Formula  Space group  Functional  Remark  Result
Sc6Ni2PdZn3  Cmmm  LDA (VWN)  doubtful: it includes the strain energy of another functional's geometry  energy of mixing ΔE_mix (reference states: Sc2PdZn and Sc2NiZn, both in space group P4/mmm) 7.463 meV atom⁻¹
AlPt2Si2  No. 12  DFT-HSE06  -  calculated energy band gap 0.00 eV